Computed values

missing O atom with N added, near the boundary of amorphous HfO₂ on amorphous In₂O₃, 1.3 Å from interface 1 on the amorphous In₂O₃ side by HISS (remark: one site in one model; a metastable level in HSE06; the glass itself may hold the carrier; includes a wider rearrangement of the stack; the same calculation in HSE06 missed its lab check) -> (+2/+1) charge transition level above the VBM of amorphous In₂O₃ 2.76 eV